DFT results

formula; space group; case; method; lattice constant a [Å]; length of lattice vector c [Å]; ⟨d_NN⟩ (dopant site, 3-fold coordination) [Å]; change in average atomic volume [%]
ZrGe2N4; R3m; Fe substituting for Ge (3-fold site), 1 in 8; DFT (r2SCAN); 6.014; 15.31; 1.883; 0.222